Calculated properties

With ωB97M-V/SMD//B3LYP-D4, we obtain for H₃PO₄-mediated Ti–O bond scission in the TiO₂ model cluster Ti(OH)₂F-OTi(OH)₃ in water (3 further explicit waters, etchant at 1 mol/L, a path on which the metal first binds the new group) (remark: this method missed its lab check; no saddle was found, so a constrained structure stands in for it; includes the metal's uptake of water; the metal may hold too few waters; forms with a further bridge, which can be much lower, were left out) a relative Gibbs energy of TS3 (Ti-O scission, 25 °C, separated reactants = 0) of 16.3 kJ/mol.
Calculations on the aqueous cleavage of the Si-O bond of Si(C3H7)(OH)2-OSiH3 (a cluster model of a low-k film or a silane's monolayer) by HF with H3O⁺ (3 further explicit waters, etchant at 1 mol/L, its parts already together, associative path) with PBE0-D3(BJ)/SMD//B3LYP-D4 (remark: this method missed its lab check; in ωB97M-V/SMD it lies below a neighboring minimum, so is no barrier from that side) yield a relative Gibbs energy of TS3 (Si-O scission, 25 °C, separated reactants = 0) of 55.4 kJ/mol.
Calculations on the aqueous cleavage of the Si-N bond of Si(NH2)2-NH in the ring Si(NH2)2NH(SiH2NH)2 (a cluster model of silicon nitride) by water (3 further explicit waters, in pure water, associative path) with ωB97M-V/C-PCM//B3LYP-D4 (remark: this method missed its lab check; in ωB97M-V/SMD it lies below a neighboring minimum, so is no barrier from that side) yield a relative Gibbs energy of TS3 (Si-N scission and H transfer, 25 °C, separated reactants = 0) of 43.6 kJ/mol.
Calculations on Si–O bond cleavage in SiF₃-OSi(OH)₃ (SiO₂ cluster model) by HF with HCl in aqueous solution (3 further explicit waters, etchant at 1 mol/L, its parts already together, associative path) with ωB97M-V/C-PCM//B3LYP-D4 (remark: this method missed its lab check; in ωB97M-V/SMD it lies below a neighboring minimum, so is no barrier from that side) yield a relative Gibbs energy of the third transition state (hydrogen transfer, 25 °C, separated reactants = 0) of 28.1 kJ/mol.
Calculations on the Si–N bond-breaking reaction of Si(NH₂)₂(OH)-NHSiH₃ (a cluster representing silicon nitride) with HF and H₃PO₄ in water (3 further explicit waters, etchant at 1 mol/L, its parts already together, associative path) with LC-ωPBE-D3(BJ)/SMD//B3LYP-D4 (remark: this method missed its lab check; in ωB97M-V/SMD it lies below a neighboring minimum, so is no barrier from that side) yield a Gibbs free energy of TS3 (2 H transfers) relative to the separated reactants at 25 °C of -82.0 kJ/mol.
With r2SCAN-D4/SMD//B3LYP-D4, we obtain for H₂PO₄⁻ attack on a TaO(OH)₂-OTaO(OH)₂ cluster representing Ta₂O₅ with Ta–O bond rupture in aqueous medium (3 further explicit waters, etchant at 1 mol/L, a path on which the metal first binds the new group) (remark: this method missed its lab check; in ωB97M-V/SMD it lies below a neighboring minimum, so is no barrier from that side; includes the metal's uptake of water; the metal may hold too few waters; forms with a further bridge, which can be much lower, were left out) a relative Gibbs energy of TS3 (Ta-O scission, 25 °C, separated reactants = 0) of -47.4 kJ/mol.
With PBE0-D3(BJ)/SMD//B3LYP-D4, we obtain for the aqueous cleavage of the Y-O bond of Y(OH)F(H2O)-OY(OH)2(H2O) (a cluster model of Y2O3) by H3PO4 (3 further explicit waters, etchant at 1 mol/L, a path on which the metal first binds the new group) (remark: this method missed its lab check; in ωB97M-V/SMD it lies below a neighboring minimum, so is no barrier from that side; includes the metal's uptake of water; the metal may hold too few waters; forms with a further bridge, which can be much lower, were left out) a relative Gibbs energy of the third transition state (hydrogen transfer, 25 °C, separated reactants = 0) of -130.8 kJ/mol.
With ωB97M-V/SMD//B3LYP-D4, we obtain for the aqueous-phase attack of the HF₂⁻ ion that cleaves the Si–N bond of SiF₃-NHSiH₃ (a cluster representing silicon nitride) (no further explicit waters, etchant at 1 mol/L, associative path) (remark: this method missed its lab check; no saddle was found, so a constrained structure stands in for it; with so few waters the separated reactants lie too high, so the etchant seems too reactive) a relative Gibbs energy of TS3 (Si-N scission, 25 °C, separated reactants = 0) of -70.1 kJ/mol.
Calculations on the wet chemical oxidation of the Ga-P bond in GaP (cluster model Ga(OH)₂(H₂O)-PH₂) by aqueous H₂O₂ (3 further explicit waters, etchant at 1 mol/L, multistep oxidation) with PBE0-D3(BJ)/SMD//B3LYP-D4 (remark: this method missed its lab check; in ωB97M-V/SMD it lies below a neighboring minimum, so is no barrier from that side; includes the metal's uptake of water; the metal may hold too few waters) yield a relative Gibbs energy of TS3 (Ga-P scission, 25 °C, separated reactants = 0) of -306.3 kJ/mol.
Calculations on the aqueous-phase attack of the OH⁻ ion that cleaves the Si–N bond of Si(NHSiH₃)₃-NH₂ (a cluster representing silicon nitride) (3 further explicit waters, etchant at 1 mol/L, associative path) with ωB97M-V/C-PCM//B3LYP-D4 (remark: this method missed its lab check; in ωB97M-V/SMD it lies below a neighboring minimum, so is no barrier from that side) yield a relative Gibbs energy of TS3 (Si-N scission and H transfer, 25 °C, separated reactants = 0) of 19.6 kJ/mol.
With PBE0-D3(BJ)/SMD//B3LYP-D4, we obtain for the breaking of the silicon-silicon bond in SiH₂(OH)-SiH₂OH (a molecular model of silicon) by the F⁻ ion in water (3 further explicit waters, etchant at 1 mol/L, associative path) (remark: this method missed its lab check; in ωB97M-V/SMD it lies below a neighboring minimum, so is no barrier from that side) a relative Gibbs energy of the third transition state (hydrogen transfer, 25 °C, separated reactants = 0) of 53.2 kJ/mol.
Calculations on the aqueous cleavage of the Si-Ge bond of SiH3-GeH3 (a cluster model of SiGe) by F⁻ (3 further explicit waters, etchant at 1 mol/L, associative path) with ωB97M-V/SMD//B3LYP-D4 (remark: this method missed its lab check; no saddle was found, so a constrained structure stands in for it) yield a free energy of the Si–O bond-forming transition state TS3 relative to the isolated reactants at 25 °C of 61.5 kJ/mol.
Calculations on the aqueous cleavage of the Si-O bond of SiF3-OSi(OH)3 (a cluster model of SiO2) by HF with H3PO4 (3 further explicit waters, etchant at 1 mol/L, its parts already together, associative path) with ωB97M-V/SMD//B3LYP-D4 (remark: this method missed its lab check; in ωB97M-V/SMD it lies below a neighboring minimum, so is no barrier from that side) yield a relative Gibbs energy of the third transition state (hydrogen transfer, 25 °C, separated reactants = 0) of 8.1 kJ/mol and a G(TS4) − G(separated reactants) for H transfer at 25 °C of 22.1 kJ/mol.
With LC-ωPBE-D3(BJ)/SMD//B3LYP-D4, we obtain for the aqueous cleavage of the Sb-O bond of Sb(OH)2-OSb(OH)2 (a cluster model of the native oxide of a III-V compound of Sb) by HCl (3 further explicit waters, etchant at 1 mol/L, its parts already together, associative path) (remark: this method missed its lab check; no saddle was found, so a constrained structure stands in for it) a relative Gibbs energy of TS3 (Sb-O scission, 25 °C, separated reactants = 0) of 0.6 kJ/mol.
With ωB97M-V/C-PCM//B3LYP-D4, we obtain for the aqueous cleavage of the Si-Si bond of SiH3-SiH3 (a cluster model of silicon) by water (helped by ethylenediamine) (3 further explicit waters, etchant at 1 mol/L, associative path) (remark: this method missed its lab check; in ωB97M-V/SMD it lies below a neighboring minimum, so is no barrier from that side) a relative Gibbs energy of the third transition state (hydrogen transfer, 25 °C, separated reactants = 0) of 51.1 kJ/mol.
With ωB97M-V/C-PCM//B3LYP-D4, we obtain for the aqueous cleavage of the Si-N bond of Si(NH2)2F-NH2 (a cluster model of silicon nitride) by water (helped by H3PO4) (3 further explicit waters, etchant at 1 mol/L, associative path) (remark: this method missed its lab check) a Gibbs free energy of TS3 (2 H transfers) relative to the separated reactants at 25 °C of -13.0 kJ/mol, a Gibbs free energy change from the separated reactants to the fourth intermediate (an adduct) at 25 °C of -21.8 kJ/mol, a Gibbs energy of the fourth transition state relative to the separated reactants (Si-O forms and H transfer, 25 °C) of -3.7 kJ/mol, a free energy of intermediate 5 (adduct) at 25 °C with respect to the separated reactants of -89.5 kJ/mol, a Gibbs energy change from the separated reactants to the fifth transition state (Si–N bond rupture) at 25 °C of -51.3 kJ/mol and a Gibbs free energy of the product complex relative to the separated reactants at 25 °C of -87.0 kJ/mol.
With LC-ωPBE-D3(BJ)/SMD//B3LYP-D4, we obtain for the aqueous cleavage of the Ga-P bond of Ga(OH)2(H2O)-PH2 (a cluster model of GaP) by HF2⁻ (3 further explicit waters, etchant at 1 mol/L, a path on which the metal first binds the new group) (remark: this method missed its lab check; in ωB97M-V/SMD it lies below a neighboring minimum, so is no barrier from that side; includes the metal's uptake of water; the metal may hold too few waters) a relative Gibbs energy of TS3 (Ga-P scission, 25 °C, separated reactants = 0) of -5.2 kJ/mol.
With r2SCAN-D4/SMD//B3LYP-D4, we obtain for the aqueous cleavage of the Al-O bond of [Al(OH)3-OSi(OH)3]⁻ (a cluster model of a silicate of Al) by H2O2 (keeping its O-O bond) (3 further explicit waters, etchant at 1 mol/L, a path on which the metal first binds the new group) (remark: this method missed its lab check; in ωB97M-V/SMD it lies below a neighboring minimum, so is no barrier from that side; includes the metal's uptake of water; the metal may hold too few waters; forms with a further bridge, which can be much lower, were left out) a relative Gibbs energy of TS3 (Al-O scission, 25 °C, separated reactants = 0) of 39.8 kJ/mol.
Calculations on the aqueous cleavage of the Si-Si bond of Si(OH)-Si at a corner of a ten-atom cage cut from silicon and capped with H, as on a (111) face (a cluster model of silicon) by water (3 further explicit waters, in pure water, associative path) with r2SCAN-D4/SMD//B3LYP-D4 (remark: this method missed its lab check; in ωB97M-V/SMD it lies below a neighboring minimum, so is no barrier from that side) yield a Gibbs free energy of TS3 (2 H transfers) relative to the separated reactants at 25 °C of 83.4 kJ/mol.
With r2SCAN-D4/SMD//B3LYP-D4, we obtain for Ti–N bond cleavage in Ti(OH)₃-NHTi(OH)₃ (a cluster model of an oxidized titanium nitride surface) by H₂SO₄ in aqueous solution (3 further explicit waters, etchant at 1 mol/L, its parts already together, a path on which the metal first binds the new group) (remark: this method missed its lab check; no saddle was found, so a constrained structure stands in for it; includes the metal's uptake of water; the metal may hold too few waters; forms with a further bridge, which can be much lower, were left out) a relative Gibbs energy of TS3 (Ti-N scission, 25 °C, separated reactants = 0) of -57.8 kJ/mol.
Calculations on the aqueous-phase attack of the OH⁻ ion that cleaves the Si–N bond of Si(NHSiH₃)(NH₂)₂-NH₂ (a cluster representing silicon nitride) (3 further explicit waters, etchant at 1 mol/L, associative path) with r2SCAN-D4/SMD//B3LYP-D4 (remark: this method missed its lab check; in ωB97M-V/SMD it lies below a neighboring minimum, so is no barrier from that side) yield a relative Gibbs energy of TS3 (Si-N scission, 25 °C, separated reactants = 0) of 15.2 kJ/mol.
With ωB97M-V/SMD//B3LYP-D4, we obtain for the aqueous cleavage of the Si-N bond of Si(OH)3-NHSiH3 (a cluster model of silicon nitride) by F⁻ (3 further explicit waters, etchant at 1 mol/L, associative path) (remark: this method missed its lab check; in ωB97M-V/SMD it lies below a neighboring minimum, so is no barrier from that side) a relative Gibbs energy of the third transition state (hydrogen transfer, 25 °C, separated reactants = 0) of 59.0 kJ/mol.
With PBE0-D3(BJ)/SMD//B3LYP-D4, we obtain for the aqueous cleavage of the Si-Ge bond of Si(GeH3)(OH)2-GeH3 (a cluster model of SiGe) by HF (3 further explicit waters, etchant at 1 mol/L, associative path) (remark: this method missed its lab check; in ωB97M-V/SMD it lies below a neighboring minimum, so is no barrier from that side) a relative Gibbs energy of the third transition state (hydrogen transfer, 25 °C, separated reactants = 0) of 35.1 kJ/mol.
Calculations on OH⁻-induced Si–H bond rupture in SiH₂(SiH₃)-H (a molecular model of silicon) in aqueous media (3 further explicit waters, etchant at 1 mol/L, associative path) with r2SCAN-D4/SMD//B3LYP-D4 (remark: this method missed its lab check; in ωB97M-V/SMD it lies below a neighboring minimum, so is no barrier from that side) yield a relative Gibbs energy of the third transition state (hydrogen transfer, 25 °C, separated reactants = 0) of 39.4 kJ/mol.
With LC-ωPBE-D3(BJ)/SMD//B3LYP-D4, we obtain for the aqueous cleavage of the Hf-O bond of Hf(OH)3-OY(OH)2(H2O) (a cluster model of doped or mixed HfO2) by HF2⁻ (3 further explicit waters, etchant at 1 mol/L, a path on which the metal first binds the new group) (remark: this method missed its lab check; no saddle was found, so a constrained structure stands in for it; includes the metal's uptake of water; the metal may hold too few waters; forms with a further bridge, which can be much lower, were left out) a relative Gibbs energy of TS3 (Hf-O scission, 25 °C, separated reactants = 0) of -93.6 kJ/mol.
With ωB97M-V/SMD//B3LYP-D4, we obtain for the aqueous cleavage of the Si-O bond of Si(OPO(OH)2)(OSiH3)2-OSiH3 (a cluster model of SiO2) by water (3 further explicit waters, in pure water, associative path) (remark: this method missed its lab check; in ωB97M-V/SMD it lies below a neighboring minimum, so is no barrier from that side) a relative Gibbs energy of the third transition state (hydrogen transfer, 25 °C, separated reactants = 0) of 36.4 kJ/mol.
With ωB97M-V/C-PCM//B3LYP-D4, we obtain for the aqueous cleavage of the Ge-O bond of Ge(OH)3-OSiH3 (a cluster model of SiGe's oxide) by HF2⁻ with NH4⁺ (3 further explicit waters, etchant at 1 mol/L, its parts already together, associative path) (remark: this method missed its lab check; the vibrations don't confirm a saddle) a relative Gibbs energy of TS3 (Ge-O scission, 25 °C, separated reactants = 0) of 27.7 kJ/mol.
With ωB97M-V/SMD//B3LYP-D4, we obtain for the aqueous reaction Y(OH)₂(H₂O)-OSi(OH)₃ + H₃PO₄ (Y–O cleavage, Y silicate cluster model) (3 further explicit waters, etchant at 1 mol/L, a path on which the metal first binds the new group) (remark: this method missed its lab check; in ωB97M-V/SMD it lies below a neighboring minimum, so is no barrier from that side; includes the metal's uptake of water; the metal may hold too few waters; forms with a further bridge, which can be much lower, were left out) a relative Gibbs energy of TS3 (Y-O scission, 25 °C, separated reactants = 0) of -106.4 kJ/mol.